{"compound": "Al(iPr-amd)(CH3) adsorbed on Al/Cu-terminated θ-CuAl2(101)", "system": "iPr-amd: N,N'-diisopropylacetamidinate", "method": "rev-vdW-DF2", "longest C-N bond length within the adsorbate [Å]": 1.51}